bare Ru(0001) surface, bis(diethylamino)silane adsorbed on a full inhibitor layer of (dimethylamino)trimethylsilane (bound by SiMe3(NMe2) → SiC5H14N* + ½ H2; 1.9 per nm²), 1.57 nm² cell
functional: optB88-vdW//r²SCAN+rVV10
remark: not checked against measurements; it binds more strongly between the inhibitors
molecular adsorption energy (negative if bound): -0.70 eV